Calculated properties

Within optPBE-vdW, Sr2TiGaN (space group P4/mmm) is found to have a computed band gap of 0.00 eV. Within HSE06, SnSi2Ge3 (space group Cm) is found to have an energy of formation of 0.05 eV/atom.